First-principles data

| formula | system | theory | remark | result |
|---|---|---|---|---|
| the reaction Ir(C2H4)2(acac)* → Ir(CH3C(O)CC(CH3)O)(C2H4)2* + H* on Ir(111) precovered with 11.2 Al per nm² | 1.61 nm² cell, acac: acetylacetonate | harmonic transition-state theory on r²SCAN+rVV10//rev-vdW-DF2 | the same calculation in rev-vdW-DF2 missed its lab check on clean surfaces' barriers; the barrier may be too high, as the path starts above the reactants' lowest state; the surface itself rearranges; the search may have missed a lower arrangement of the layer; may be too fast, as any rise to the separated fragments isn't counted | log₁₀ of the surface reaction probability per collision from the gas phase at 300 °C 0.0 |
| reaction CH3CH2I* → CH2CH2I* + H* on Ru(0001) precovered with 1.3 COD per nm² | 1.59 nm² cell, cod: 1,5-cyclooctadiene | harmonic transition-state theory on optB88-vdW//rev-vdW-DF2 | the same calculation in rev-vdW-DF2 missed its lab check on clean surfaces' barriers; any barrier to entering the layer is left out; the saddle is mainly another motion than the bond's breaking; may be too fast, as any rise to the separated fragments isn't counted; a reactant or product has no intact minimum; further bonds break past the saddle | log10 of the reactive sticking coefficient at 300 °C, neglecting site blocking by the layer 0.0 |
| H abstraction step Mo(N(CH3)2)4* → Mo(CH3NCH2)(N(CH3)2)3* + H* on molybdenum(321) at a CH3 precoverage of 5.4 nm⁻² | cell cross-section 1.67 nm^2 | harmonic transition-state theory on RPBE//rev-vdW-DF2 | the layer rearranges into a higher form than its reference, and a lower one may exist; the search may have missed a lower arrangement of the layer; may be too fast, as any rise to the separated fragments isn't counted | log10 of the reactive sticking coefficient at 300 °C, neglecting site blocking by the layer -35.0 |